First-principles data

Within r2SCAN+rVV10, the etch step (*Si)(*SiH)2SiH + HF(g) + H2O(g) → (*Si)(*SiH)2SiF + H2(g) + H2O(g) (HF replacing H, with H2O as the proton's relay) on Si(110) surface with each topmost Si atom bonded to one H atom (1.25 nm² slab model) is found to have a ν_imag(TS) (lower bound) of 509 cm^-1. Within r2SCAN+rVV10, the etch step (*O)3SiH + HCl(g) → (*O)2SiHCl + *OH (HCl breaking the Si-O back bond) on hydroxylated (101) face of α-cristobalite (SiO2) bearing 4.9 Q³ silanols per nm² (1.63 nm² slab model) (remark: so low a frequency is only rough) is found to have a ν_imag(TS) (lower bound) of 81 cm^-1. The etch step (*N)2(*NH)SiF + PF5(g) → (*N)2SiF2···*NH(PF4) (PF5 adding across the Si-N back bond (to *NH)) on β-Si3N4(0001) (NH2: 6.0 nm⁻², NH: 6.0 nm⁻²) (1.50 nm² slab model) was studied in r2SCAN+rVV10 (remark: other bonds change too; the saddle covers only a later part of the step; so low a frequency is only rough), where its ν_imag(TS) (lower bound) equals 141 cm^-1. The reaction O-H* + Ru(EtCp)(NC4H4) → O-Ru(EtCp)* + pyrrole (Ru(EtCp)(NC4H4) = (ethylcyclopentadienyl)(pyrrolyl)ruthenium) on amorphous HfO2 with 6.7 OH/nm² (slab cell with a surface area of 1.19 nm²) was studied in r2SCAN+rVV10 (remark: one patch of a glass that a learned potential made), where its lower bound on the magnitude of the imaginary vibrational frequency at the transition state equals 52 cm^-1 and its ΔE_ZPE of the transition state with respect to the isolated reactants equals 0.03 eV. Within r2SCAN+rVV10, the reaction N-AlMe2* + N2H4 → N-AlMe(NHNH2)* + CH4 (co-reactant's ligand exchange; following N-H* + AlMe3 → N-AlMe2* + CH4; the grafted Al is bonded to one N and one NH2 of the surface) on NH2/H-terminated AlN(10-10), with one NH2 per surface Al and one H per surface N (lateral cell area of 0.93 nm²) (remark: the saddle covers only part of the step) is found to have a lower bound on the imaginary vibrational wavenumber of the transition state of 1068 cm^-1. The etch step (*Ge)2(*GeCl)GeCl + HF(g) → (*Ge)2GeClF + *GeHCl (HF breaking the Ge-Ge dimer bond) on Ge(100)-(2×1):Cl with one Cl per dimer atom (1.28 nm² slab model) was studied in r2SCAN+rVV10 (remark: so low a frequency is only rough), where its ν_imag(TS) (lower bound) equals 171 cm^-1. The etch step *AlCl + *O + HF(g) + HF(g) → *AlCl-F + *O-H + HF(g) (HF splitting its H-F bond over AlCl and O, with a second HF as the proton's relay) on chlorinated α-Al2O3(0001), with 5.1 terminal Cl and 5.1 bridging OH per nm² (1.37 nm² cell) was studied in r2SCAN+rVV10 (remark: the saddle covers only a later part of the step; so low a frequency is only rough), where its ν_imag(TS) (lower bound) equals 137 cm^-1. Within r2SCAN+rVV10, the etch step (*Cl)2(*N)GaCl → the surface without it + GaCl3(g) (GaCl3 leaving; once the site has reacted with 3 Cl2) on bare GaN(10-10) (0.99 nm² cell) (remark: it's only for a move to another site; the saddle may be that of another motion; so low a frequency is only rough) is found to have a ν_imag(TS) (lower bound) of 38 cm^-1. The etch step Br2(g) → Br (on 1 Mg) + Br (on 1 O) (Br2 breaking its Br-Br bond) on bare (100) surface of MgO (1.41 nm² slab model) was studied in r2SCAN+rVV10 (remark: so low a frequency is only rough), where its ν_imag(TS) (lower bound) equals 31 cm^-1. Within r2SCAN+rVV10, the etch step (*Ge)2(*GeH)Si(OH) + H2O(g) → (*Ge)2Si(OH)2 + *GeH2 (H2O breaking the Si-Ge dimer bond) on Si0.5Ge0.5(100)-(2×1):H (one H per dimer atom) (Si site with initial bond lengths Si-O 1.66 Å and Si-Ge 2.39, 2.39, 2.46 Å, breaking the 2.46 Å bond, 1.22 nm² cell) (remark: one random arrangement of the alloy; so low a frequency is only rough) is found to have a ν_imag(TS) (lower bound) of 181 cm^-1. Within r2SCAN+rVV10, the reaction Hf(NMe2)4 → Hf(NMe2)3* + NMe2* (Hf(NMe2)4 = tetrakis(dimethylamido)hafnium) on hydroxylated m-ZrO2(-111) with 4.5 bridging OH/nm² (slab cell with a surface area of 1.33 nm²) is found to have a lower bound on the magnitude of the imaginary vibrational frequency at the transition state of 41 cm^-1.